First-principles data

Calculations on anatase TiO2 (I41/amd) with Si on 1.56% of the Ti sites (4.6×10²⁰ cm⁻³) (periodic array of neutral dopants, at the undoped r2SCAN lattice, no spin-orbit coupling) with LAK on r2SCAN geometries (remark: not checked against measurements) yield a calculated intrinsic band gap of the host material of 2.740 eV.
Calculations on the band of the skeletal bend at CH bonded to two C, Ir and Pt (the higher in wavenumber of 2 such; one mode per cell) at the reacting site after the step Pt(MeCp)Me3 → C9H15Pt* + H* (Pt(MeCp)Me3 dissociates at a C-H bond of the ring's methyl) on bare Ir(111) surface (1.0 nm² surface cell) with r2SCAN+rVV10 (remark: not checked against measurements; the product may have lower forms) yield an IR band intensity per simulation cell (electric field along the surface normal) of 2.0 km/mol.
With PBEsol on r2SCAN geometries, we obtain for substitutional Bi on the Pd site in amorphous Pd80Si20 (unweighted average over sites) (remark: not checked against measurements; a learned potential made the glass; sites were chosen for an easy hop of the host's atom) a migration barrier into a neighboring Pd vacancy of 0.18 eV.
With LAK on r2SCAN geometries, we obtain for an O atom (bonded to 3 Ga; 2.85 Å from the defect) at an O vacancy (charge +2; the missing O was bonded to 3 Ga; nearest metals Ga at 2.0 Å, Ga at 2.2 Å, Ga at 2.6 Å, Ga at 3.1 Å and Ga at 3.4 Å) in Ga2O3 (amorphous) (remark: such values missed their lab check; a learned potential made the glass) a ¹⁷O quadrupolar coupling constant C_Q of 4.55 MHz.